First-principles data

PET-OMat-S (machine-learned potential) predicts that Cd4Pd3 [C2/m, no. 12] has an isotropic shear modulus μ (Hill approximation) of 10.20 GPa and an aggregate Young's modulus Y (VRH) of 27.55 GPa.

PBEsol+U predicts that HfZr3O8 [C222] (remark: doubtful) has a hole effective mass (harmonic mean over directions) of 1.163 m_0.